Computed values

compound & space group & theory & remark & enthalpy of formation [eV atom⁻¹] \\
\hline
TaHfSi2 & No. 166 & revPBE & doubtful: it includes the strain energy of another functional's geometry & -0.32 \\
MgHg3S2Se2 & No. 8 & GGA-PBEsol & - & -0.44 \\